I4/mmm In(101) on P63/mmc Be(0001) by r2SCAN+rVV10 → work of separation W_sep 1.44 J m⁻², minimum distance across the interface d_min 2.57 Å, ΔΦ (In relative to Be) -1.40 eV
F-43m ScNiSb(110) on I-42d CuInSe2(110) by r2SCAN+rVV10 → work of separation W_sep 1.79 J m⁻², minimum distance across the interface d_min 2.44 Å, interface dipole potential step ΔV -0.367 eV
Cmce P(010) on P63mc GaN(11-20) by r2SCAN+rVV10 → work of separation W_sep 0.483 J m⁻², minimum distance across the interface d_min 1.76 Å, interface dipole potential step ΔV 0.0198 eV
Ir(100) on top of AlNbO4(20-1) by r2SCAN+rVV10 (remark: this method failed a lab check: work of separation) → work of separation W_sep 0.993 J m⁻²
YCu2Ge2 (space group I4/mmm), face: (0 0 1) by DFT (r2SCAN) → proportion of the equilibrium crystal habit covered by {001} faces 0.0 %
tetragonal HfO2(100) on top of monoclinic BiVO4(010), fit 2 by r2SCAN+rVV10 → work of separation W_sep 1.09 J m⁻², minimum distance across the interface d_min 2.12 Å, interface dipole potential step ΔV -0.799 eV
TiH2(101) on top of BAs(110) by r2SCAN+rVV10 → minimum distance across the interface d_min 1.22 Å, interface dipole potential step ΔV -0.638 eV
KNb0.75Sb0.25O3/LaGaO3 on KTaO3(001) by a dielectric-dependent hybrid + SOC → E_v(KNb0.75Sb0.25O3) - E_v(LaGaO3) -0.197 eV, calculated band gap of KNb0.75Sb0.25O3 3.19 eV, calculated band gap of LaGaO3 5.46 eV
NdZn(111) on top of Ir(111) by r2SCAN+rVV10 → work of separation W_sep 3.72 J m⁻², minimum distance across the interface d_min 2.51 Å, ΔΦ (NdZn relative to Ir) -2.96 eV
Na(111) on top of AlB2(0001), fit 2 by r2SCAN+rVV10 → work of separation W_sep 1.92 J m⁻², minimum distance across the interface d_min 2.70 Å, ΔΦ (Na relative to AlB2) -3.42 eV
RuAl(100) on top of AgGaS2(101) by r2SCAN+rVV10 (remark: this method failed a lab check: work of separation) → work of separation W_sep 3.23 J m⁻²
AgGaTe2 (space group I-42d) by DFT (r2SCAN) → bulk modulus K 46 GPa [experiment: bulk modulus = 35.7 GPa (chalcopyrite)]
P63/mmc WSe2(0001) on P-3m1 La2O3(0001) by r2SCAN+rVV10 with HSE06 band edges → E_v(WSe2) - E_v(La2O3) 1.09 eV, E_c(WSe2) - E_c(La2O3) -2.77 eV
P-4m2 InGaAs2(001) [zincblende (100)] on P-4m2 Ga2AsP(100) [zincblende (110)] by r2SCAN+rVV10 with HSE06 band edges → E_v(InGaAs2) - E_v(Ga2AsP) -0.0414 eV, E_c(InGaAs2) - E_c(Ga2AsP) -1.24 eV
RuAl(100) on top of MgO(100) by r2SCAN+rVV10 (remark: this method failed a lab check: work of separation) → work of separation W_sep 2.45 J m⁻²
fcc Co(111) on top of Rb2TeCl6(111) by r2SCAN+rVV10 (remark: this method failed a lab check: work of separation) → work of separation W_sep 0.756 J m⁻²